First-principles data

InCuBa₂ (Fm-3m) was studied in PBEsol, where its frequency of the lowest Γ-point optical mode (negative values denote imaginary frequencies) equals 42.21 cm-1. cubic Li₂S was studied in PET-OMAD-S (machine-learned potential), where its polycrystalline longitudinal sound velocity equals 6.850 km/s, its transverse wave speed cT in a polycrystalline solid equals 4.300 km/s and its θD^el equals 571.0 K. Na2TeI6 (P-31m) (on the lattice of Ag2TeI6) was studied in r2SCAN+D3(BJ), where its calculated min. direct gap equals 1.958 eV. RuTiGe (P-6m2) was studied in r2SCAN, where its in-plane ρλ product equals 9.436 10⁻¹⁶ Ω m² and its ρ0 × λ (∥ c) equals 9.494 10⁻¹⁶ Ω m². Zr2CoNi (P21/m) was studied in r2SCAN (remark: without LO-TO splitting), where its highest-frequency Γ mode without LO–TO splitting equals 220 cm-1. Within r2SCAN, SnZr₂N (R3m) is found to have a ρ of 7.569 g/cm3, an average nearest-neighbor distance of 2.477 Å, a cell parameter a of 3.291 Å, a c-axis lattice parameter of 22.12 Å and a mean distance between the zirconium site and the 3 closest atoms of 2.285 Å. Within PBEsol, BiNa₃S₄ (I-42m) is found to have a mean atomic volume of 29.5 Å³ per atom. Ga₂ScYN₄ (C2/m) was studied in LDA, where its calculated band gap Eg equals 1.40 eV.